Calculations on In$_{2}$PI [P$\bar{6}$m2] (at 1 GPa) with PBE+D2 yield a calculated VBM–CBM gap of 0.49 eV. Calculations on fluorite-type PtAl$_{2}$ [Fm$\bar{3}$m] with LDA yield a density of electronic states g(E) within roughly 0.2 eV on either side of the Fermi level of 0.388 states/eV per atom, an average v$_{F}$ of 9.995 10⁵ m/s, a Voigt–Reuss–Hill shear modulus of 38.81 GPa, a Hill-averaged Young's modulus of 106.2 GPa, an elastic constant C$_{11}$ of 178.7 GPa and an elastic constant C$_{12}$ of 111.3 GPa. Calculations on BaPbZr$_{2}$O$_{6}$ [P4/mmm] (-0.8% uniaxial strain along [001]) with PBEsol yield an atomic volume of 14.4 A^3/atom. With r2SCAN, we obtain for a two-dimensional (2D) nanosheet of Al$_{5}$InTe$_{3}$Se$_{3}$ an electron band mass of 0.36 m0. With MACE-MPA-0 (machine-learned potential), we obtain for AuSbZr$_{2}$O$_{6}$ [P4/mmm] (remark: without LO-TO splitting) a highest-frequency Γ mode without LO–TO splitting of 703 cm^-1. With SevenNet-0 (machine-learned potential), we obtain for Sr2ZrNbO6 [C2/m] a bulk elastic modulus of 150 GPa. Calculations on HfTi$_{3}$O$_{8}$ [Cmmm] (+3% biaxial strain in the (100) plane) with r2SCAN (remark: doubtful) yield an energy difference ΔE with respect to the unstrained lattice of 33.23 meV atom⁻¹. Calculations on rock-salt MnTe with PBEsol (remark: not the ground state) yield a total magnetic moment per atom of 2.14 Bohr magnetons per atom. With WC, we obtain for NiCu$_{5}$Al$_{2}$ [R$\bar{3}$m] (-2% biaxial strain in the (11-20) plane) a density of electronic states g(E) within roughly 0.2 eV on either side of the Fermi level of 0.305 states/eV per atom, an energy difference ΔE with respect to the unstrained lattice of 10.46 meV atom⁻¹ and a mean biaxial stress (tension positive) of -7.275 GPa. With PET-OMat-S (machine-learned potential), we obtain for SnSi2Ge3 [P3m1] an atomic volume of 24.4 A^3/atom. Calculations on GeSi$_{2}$O$_{6}$ [C222] (+0.8% biaxial strain in the (001) plane) with PBE yield an atomic volume of 15.0 A^3/atom. With GW (G0W0@PBE), we obtain for KNbO3 [P4mm] (+1.5% biaxial strain in the (001) plane) a calculated min. direct gap of 3.291 eV.